DFT results

reaction of WF₆ with SiH₂Cl₂ to form W(SiHCl₂)F₅ and HF in the gas phase
functional: transition-state theory with Eckart tunneling on PBE0-D3(BJ)//ωB97X-D3(BJ)
remark: not checked against measurements
log10 of the rate constant in cm³ molecule⁻¹ s⁻¹ (100 °C, high-pressure limit): -42.0
log10 of the rate constant in cm³ molecule⁻¹ s⁻¹ (200 °C, high-pressure limit): -36.2
log10 of the rate constant in cm³ molecule⁻¹ s⁻¹ (300 °C, high-pressure limit): -32.3
log10 of the rate constant in cm³ molecule⁻¹ s⁻¹ (400 °C, high-pressure limit): -29.5

low-density a-InGaZnO₄ model with ρ = 4.75 g·cm⁻³, O atom (bonded to 2 In, 1 Ga and 1 Zn; to 2 In and 1 Ga without the defect; 3.99 Å from the defect) at interstitial H (charge +1; as a hydroxyl; nearest metals Zn at 2.4 Å, In at 2.5 Å, Zn at 2.6 Å, Ga at 3.3 Å and Ga at 3.7 Å)
functional: r2SCAN
remark: such values missed their lab check; a learned potential made the glass
quadrupole coupling C_Q of ¹⁷O: 2.39 MHz
field-gradient asymmetry η: 0.76

interstitial Mo in amorphous WSi₂, relaxed from the largest voids, mean over sites
functional: r2SCAN
remark: a learned potential made the glass
Bader charge of Mo (at rest): 0.21 e
Bader volume of Mo (at rest): 14.9 Å³
magnetic moment of Mo (at rest): 0.0 μB
distance from Mo to its nearest atom (at rest): 2.43 Å

Al adatom on Co(0001)
functional: rev-vdW-DF2
net Bader charge on the adsorbate: 0.88 e
work function change on adsorption (one adsorbate per 0.85 nm²): -0.46 eV
highest harmonic wavenumber of the adsorbate: 271 cm-1